Computed values

Within r2SCAN ΔSCF on r2SCAN+rVV10 geometries, an O atom (in ClMoO2; bonded to Mo) of the adsorbed product of the step O-H* + MoO2Cl2 → O-MoO2Cl* + HCl on hydroxylated wurtzite ZnO(0001), with 5.6 bridging OH per nm² (coverage 0.92 per nm²) (remark: not checked against measurements; the slab has an unscreened polarization field; the product may have lower forms; less sure, as electrons probably drifted into a level that the hole pulls down) is found to have an O 1s core-electron binding energy shift (ΔCEBE) relative to O bound to Mo in an isolated MoO2Cl2 molecule of -4.37 eV and an O 1s final-state shift (screening part only) vs. Mo-bonded O in MoO2Cl2(g) of -1.38 eV.